SrPb2SnBr8 (P2/m)
functional: hybrid DFT (HSE06)
computed smallest valence-to-conduction band separation at the same k-point: 3.32 eV
computed Eg^SOC: 2.50 eV
computed minimum direct band gap with spin-orbit coupling: 2.81 eV

triclinic Sn(PF6)F (P1)
functional: hybrid DFT (HSE06)
computed smallest valence-to-conduction band separation at the same k-point: 6.28 eV
computed Eg^SOC: 6.20 eV
computed minimum direct band gap with spin-orbit coupling: 6.23 eV

tetragonal barium ditelluride (BaTe2) (I4/mcm)
functional: hybrid DFT (HSE06)
computed smallest valence-to-conduction band separation at the same k-point: 1.95 eV
computed Eg^SOC: 1.06 eV
computed minimum direct band gap with spin-orbit coupling: 1.86 eV

rhombohedral RbNaGa2H8 (R-3)
functional: hybrid DFT (HSE06)
computed smallest valence-to-conduction band separation at the same k-point: 6.50 eV
computed Eg^SOC: 6.30 eV

tetragonal NaMnBi (P4/nmm)
functional: hybrid DFT (HSE06)
computed smallest valence-to-conduction band separation at the same k-point: 1.11 eV

monoclinic C20H8N2S4 (P21)
functional: hybrid DFT (HSE06)
computed smallest valence-to-conduction band separation at the same k-point: 2.63 eV
computed Eg^SOC: 2.44 eV

Cs4PoSe (P4/mmm)
functional: hybrid DFT (HSE06)
computed smallest valence-to-conduction band separation at the same k-point: 2.32 eV
computed Eg^SOC: 1.84 eV
computed minimum direct band gap with spin-orbit coupling: 1.84 eV

hexagonal rubidium nickel tribromide (RbNiBr3) (P63/mmc)
functional: hybrid DFT (HSE06)
computed smallest valence-to-conduction band separation at the same k-point: 3.62 eV

rhombohedral Pb2CeFeO6 (R3)
functional: r2SCAN+U
computed smallest valence-to-conduction band separation at the same k-point: 0.58 eV
computed Eg^SOC: 0.27 eV

cubic Rb2GeF6 (Fm-3m)
functional: hybrid DFT (HSE06)
computed smallest valence-to-conduction band separation at the same k-point: 8.76 eV
computed Eg^SOC: 8.75 eV

orthorhombic magnesium antimonide (Mg3Sb2) (Fdd2)
functional: hybrid DFT (HSE06)
computed smallest valence-to-conduction band separation at the same k-point: 1.08 eV
computed Eg^SOC: 0.58 eV
computed minimum direct band gap with spin-orbit coupling: 1.00 eV
experiment: Mg3Sb2 (P-3m1): band gap = 0.82 eV (0 K)

trigonal CsNaAl2I8 (P-3)
functional: r2SCAN+rVV10
computed smallest valence-to-conduction band separation at the same k-point: 4.19 eV
computed Eg^SOC: 3.93 eV

rhombohedral Pu2BrF4 (R-3m)
functional: hybrid DFT (HSE06)
computed smallest valence-to-conduction band separation at the same k-point: 0.15 eV

triclinic LuMoO4Cl (P-1)
functional: hybrid DFT (HSE06)
computed smallest valence-to-conduction band separation at the same k-point: 4.39 eV
computed Eg^SOC: 4.10 eV

monoclinic AgZnGaS3 (Cm)
functional: GW (G0W0 from r2SCAN)
computed smallest valence-to-conduction band separation at the same k-point: 2.15 eV
quasiparticle renormalization factor Z at the VBM: 0.77
quasi-particle pole strength at the conduction band bottom: 0.81
computed Eg^SOC: 2.10 eV
computed minimum direct band gap with spin-orbit coupling: 2.14 eV

monoclinic Rb2KPaSe4 (P2/m)
functional: hybrid DFT (HSE06)
computed smallest valence-to-conduction band separation at the same k-point: 2.49 eV
computed Eg^SOC: 2.00 eV
computed minimum direct band gap with spin-orbit coupling: 2.29 eV

K2Cu(C2O4)2·4H2O (P21/c)
functional: hybrid DFT (HSE06)
computed smallest valence-to-conduction band separation at the same k-point: 4.57 eV

monoclinic LiAc2PtO6 (P21/c)
functional: hybrid DFT (HSE06)
computed smallest valence-to-conduction band separation at the same k-point: 0.80 eV

monoclinic K2U3N6 (C2/m)
functional: DFT (r2SCAN)
computed smallest valence-to-conduction band separation at the same k-point: 0.68 eV
computed Eg^SOC: 0.40 eV

tetragonal bismuth pentafluoride (BiF5) (I4/m)
functional: GW (G0W0 from r2SCAN)
computed smallest valence-to-conduction band separation at the same k-point: 5.95 eV
quasiparticle renormalization factor Z at the VBM: 0.72
quasi-particle pole strength at the conduction band bottom: 0.81
computed Eg^SOC: 5.72 eV
computed minimum direct band gap with spin-orbit coupling: 5.97 eV

monoclinic TlSbO2 (C2/c)
functional: hybrid DFT (HSE06)
computed smallest valence-to-conduction band separation at the same k-point: 2.91 eV
computed Eg^SOC: 1.73 eV
computed minimum direct band gap with spin-orbit coupling: 2.86 eV

monoclinic KMgInCl4 (P21/m)
functional: hybrid DFT (HSE06)
computed smallest valence-to-conduction band separation at the same k-point: 4.86 eV
computed Eg^SOC: 4.62 eV

InBr2 (Pnna)
functional: r2SCAN+rVV10
computed smallest valence-to-conduction band separation at the same k-point: 2.26 eV

monoclinic ordered CuTe0.5S1.5 (Cc)
functional: hybrid DFT (HSE06)
computed smallest valence-to-conduction band separation at the same k-point: 1.90 eV
computed Eg^SOC: 1.47 eV
computed minimum direct band gap with spin-orbit coupling: 1.82 eV

monoclinic Na3Rh2USe6 (C2/m)
functional: hybrid DFT (HSE06)
computed smallest valence-to-conduction band separation at the same k-point: 0.54 eV

monoclinic Rb7Fe2O8 (P21/c)
functional: hybrid DFT (HSE06)
computed smallest valence-to-conduction band separation at the same k-point: 1.34 eV

K2ThI2Br4 (I4/mmm)
functional: hybrid DFT (HSE06)
computed smallest valence-to-conduction band separation at the same k-point: 4.61 eV
computed Eg^SOC: 4.34 eV
computed minimum direct band gap with spin-orbit coupling: 4.34 eV

orthorhombic C3F4 (Pbcn)
functional: hybrid DFT (HSE06)
computed smallest valence-to-conduction band separation at the same k-point: 6.75 eV
computed Eg^SOC: 6.65 eV

Rb2InPuCl6 (P21/c)
functional: r2SCAN+rVV10
computed smallest valence-to-conduction band separation at the same k-point: 1.12 eV
computed Eg^SOC: 0.88 eV

C12H9Ag3As2N2O12 (P-1)
functional: hybrid DFT (HSE06)
computed smallest valence-to-conduction band separation at the same k-point: 2.20 eV
computed Eg^SOC: 2.16 eV

orthorhombic Cs2Zn3Se4 (Ibam)
functional: hybrid DFT (HSE06)
computed smallest valence-to-conduction band separation at the same k-point: 3.38 eV
computed Eg^SOC: 3.23 eV
computed minimum direct band gap with spin-orbit coupling: 3.23 eV

tetragonal CuGa2AsS2 (I-4m2)
functional: hybrid DFT (HSE06)
computed smallest valence-to-conduction band separation at the same k-point: 1.17 eV
computed Eg^SOC: 1.17 eV